1. CdHgZnTe3 [P1, triclinic]: Stillinger-Weber (force field) vt (polycrystal) 1.654 km s⁻¹, ΘD (elastic) 174.0 K
2. Ga4AsP3 [P-43m]: PBEsol vt (polycrystal) 3.359 km s⁻¹, ΘD (elastic) 404.0 K
3. MoW2Al [Imm2, orthorhombic]: PET-MAD-S 1.6 (machine-learned potential) vt (polycrystal) 2.854 km s⁻¹, ΘD (elastic) 379.2 K
4. Na3LiH8O4Cl4 [C2/m]: SevenNet-0 (machine-learned potential) vt (polycrystal) 2.439 km s⁻¹, ΘD (elastic) 338.0 K
5. Mg2CdZn3O6 [R3]: SevenNet-l3i5 (machine-learned potential) vt (polycrystal) 2.768 km s⁻¹, ΘD (elastic) 394.2 K
6. SnSi3C4 [R3m, rhombohedral]: PBE vt (polycrystal) 5.710 km s⁻¹, ΘD (elastic) 821.0 K
7. Al3InN4 [P-43m, cubic]: PBEsol vt (polycrystal) 4.610 km s⁻¹, ΘD (elastic) 675.6 K
8. Si3GeS4Se4 [P1]: PET-OMAD-S+D3(BJ) (machine-learned potential) vt (polycrystal) 2.198 km s⁻¹, ΘD (elastic) 258.1 K
9. Na2Bi2S3Te [Cm, monoclinic]: PBE vt (polycrystal) 1.903 km s⁻¹, ΘD (elastic) 210.5 K
10. Mg3CdO4 [P-43m, cubic]: RPBE vt (polycrystal) 2.996 km s⁻¹, ΘD (elastic) 416.2 K
11. Hf2InN3 [Immm, orthorhombic]: PET-OMat-S (machine-learned potential) vt (polycrystal) 2.809 km s⁻¹, ΘD (elastic) 404.4 K
12. TaNbP2 [Pc]: PET-OMat-S (machine-learned potential) vt (polycrystal) 3.596 km s⁻¹, ΘD (elastic) 472.0 K